Simulation summary

compound & symmetry & theory & bulk modulus K [GPa] \\
\hline
ordered GaP0.8Sb0.2 & Imm2 & DFT-PBEsol & 76 \\
GaVO4 & Cmcm & PET-OMAD-S (machine-learned potential) & 99 \\
TaPtZn2 & P4mm & PET-OMat-S (machine-learned potential) & 140 \\
ordered Sr2Sb0.5As0.5 & Cmcm & GAM & 25 \\
Hf3Mn2In & Cmmm & MACE-MPA-0 (machine-learned potential) & 98 \\
MgPd5 & Cmmm & PET-MAD-S 1.6 (machine-learned potential) & 140 \\
Mo3As2P & P-62c & PET-OMat-S (machine-learned potential) & 191 \\
La3AuGa2 & P4/mmm & DFT-PBEsol & 62 \\
Mg2CdHgZnS5 & Cm & DFT-HSE06 & 62 \\
Li2Ba2SbBi & P-6m2 & optB88-vdW & 31 \\
TiNi2As2 & P-3m1 & PET-OMat-S (machine-learned potential) & 133 \\
Pt2Pd2CoNi3 & C2/m & EAM (force field) & 204 \\